DFT results

crystal & symmetry & theory & result \\
\hline
tetragonal Pd$_5$AuBi & P4/mmm & r2SCAN & d$_{NN}$(Pd–Bi) 2.75 Å; d$_{NN}$(Pd–Au) 2.81 Å \\
trigonal HfNb$_3$V$_8$ & P3m1 & r2SCAN & shortest V–V bond length 2.50 Å; d$_{NN}$(Nb–V) 2.88 Å; d$_{NN}$(Hf–V) 2.95 Å \\
K3CeY3Se8 & R-3m & r2SCAN+rVV10 & d$_{NN}$(Ce–Se) 2.86 Å; d$_{NN}$(Y–Se) 2.87 Å; d$_{NN}$(K–Se) 3.28 Å \\
Fe8Co2Ga & C2/m & r2SCAN & d$_{NN}$(Fe–Co) 2.43 Å; shortest Fe–Fe bond length 2.47 Å; d$_{NN}$(Fe–Ga) 2.53 Å \\
C22H24Cd2N10O12S2 & P-1 & r2SCAN+rVV10 & d$_{NN}$(C–H) 1.08 Å; d$_{NN}$(C–N) 1.15 Å; d$_{NN}$(O–N) 1.23 Å; d$_{NN}$(C–S) 1.80 Å; d$_{NN}$(Cd–N) 2.39 Å \\
Pt3Ag & P4/mmm & r2SCAN & shortest Ag–Ag bond length 2.77 Å; shortest Pt–Pt bond length 2.77 Å \\
orthorhombic SrAg$_2$In$_4$ & Pnma & r2SCAN & d$_{NN}$(Ag–In) 2.84 Å; d$_{NN}$(Sr–In) 3.41 Å \\
monoclinic Sc$_3$Ta$_2$WC$_6$ & C2/m & r2SCAN & d$_{NN}$(W–C) 2.19 Å; d$_{NN}$(Ta–C) 2.21 Å; d$_{NN}$(Sc–C) 2.30 Å \\
Ca2Ag12Ga5 & R-3m & r2SCAN & shortest Ga–Ga bond length 2.55 Å; d$_{NN}$(Ag–Ga) 2.71 Å; d$_{NN}$(Ca–Ag) 3.31 Å \\
monoclinic Sc$_2$BrCl$_2$ & C2/m & r2SCAN+rVV10 & d$_{NN}$(Sc–Cl) 2.50 Å; d$_{NN}$(Sc–Br) 2.65 Å \\
trigonal ZnHfTeO$_6$ & P$\bar{3}$1c & r2SCAN & d$_{NN}$(Te–O) 1.93 Å; d$_{NN}$(Hf–O) 2.09 Å; d$_{NN}$(Zn–O) 2.19 Å \\
LiRu2Ga3 & Cmmm & r2SCAN & d$_{NN}$(Ru–Ga) 2.52 Å; d$_{NN}$(Li–Ga) 2.59 Å \\
tetragonal Fe$_6$IrGe & P4/mmm & r2SCAN & shortest Fe–Fe bond length 2.53 Å; d$_{NN}$(Fe–Ir) 2.53 Å; d$_{NN}$(Fe–Ge) 2.54 Å \\
monoclinic Na$_3$MnTi$_2$Te$_6$ & C2/m & r2SCAN+rVV10 & d$_{NN}$(Ti–Te) 2.75 Å; d$_{NN}$(Mn–Te) 2.84 Å; d$_{NN}$(Na–Te) 3.08 Å \\
PrRuGe & P4/nmm & r2SCAN & d$_{NN}$(Ru–Ge) 2.51 Å; d$_{NN}$(Pr–Ru) 3.06 Å \\
tetragonal CaCu$_8$Zn$_4$ & I4/mmm & r2SCAN & shortest Cu–Cu bond length 2.44 Å; shortest Zn–Zn bond length 2.44 Å; d$_{NN}$(Cu–Zn) 2.47 Å; d$_{NN}$(Ca–Cu) 3.05 Å \\